First-principles data

formula; symmetry; theory; mean Bader effective charge QB of Y [e]; mean Bader effective charge QB of Rh [e]; mean Bader effective charge QB of Sn [e]
SnRhY2; P21/m, monoclinic; DFT (r2SCAN); 1.60; -1.94; -1.26